First-principles data

HSE06@PBE predicts that Ge<sub>2</sub>ZrO<sub>6</sub> in Immm has a calculated lowest direct bandgap of 2.687 eV.
GGA-PBEsol gives Pb<sub>2</sub>SSe in P4/mmm (uniaxial [001] strain of +3%) a wavenumber of the lowest-lying optical phonon at the Brillouin zone centre (negative if imaginary) of -60.34 cm^-1.